DFT results

ZnCr2Te4 (Fd-3m, #227)
functional: GGA-PBE
net magnetic moment μ: 0.85 μB/atom

Ba2Fe7Cd3O14 (C2/m, #12)
functional: PBE+U
net magnetic moment μ: 0.00 μB/atom

CoAgCu4 (R-3m, #166)
functional: r²SCAN
net magnetic moment μ: 0.33 μB/atom

Ti3Mn3InSb (Amm2, #38)
functional: r²SCAN
remark: doubtful
net magnetic moment μ: 0.74 μB/atom

Cs3CoBr5 (I4/mcm, #140)
functional: r²SCAN
net magnetic moment μ: 0.33 μB/atom

V3NiO4F4 (Ama2, #40)
functional: r²SCAN
net magnetic moment μ: 0.08 μB/atom

Mn2PdCdSb2 (R3m, #160), in the Mn2NiCdSb2 lattice
functional: GGA-PBEsol
net magnetic moment μ: 1.22 μB/atom

Mn3FePd3Ni (Imm2, #44), uniaxially strained by -3% along [100]
functional: r²SCAN
remark: not the ground state
net magnetic moment μ: 2.11 μB/atom

Re3Mn3In2C2 (P-4m2)
functional: GGA-PBE
remark: not the ground state
net magnetic moment μ: 0.65 μB/atom

WFeB (Pnma, #62)
functional: GGA-PBE
net magnetic moment μ: 0.00 μB/atom

Mn3SnAs4O16 (Pm)
functional: PBE+U
net magnetic moment μ: 0.54 μB/atom

MnZrO3 (R-3, #148), uniaxially strained by +1.6% along [1-100]
functional: GGA-PBEsol
net magnetic moment μ: 0.00 μB/atom

Ca2MoFeSi2 (P-4m2, #115), at 1.5 GPa
functional: GGA-PBE
net magnetic moment μ: 0.39 μB/atom

K2Fe2Sn2O7 (P-1, #2)
functional: PBE+U
net magnetic moment μ: 0.00 μB/atom

Cs3Mn2VO8 (P-3m1, #164)
functional: r²SCAN
net magnetic moment μ: 0.43 μB/atom

MnFeNi6 (P4/mmm, #123)
functional: SCAN
net magnetic moment μ: 1.35 μB/atom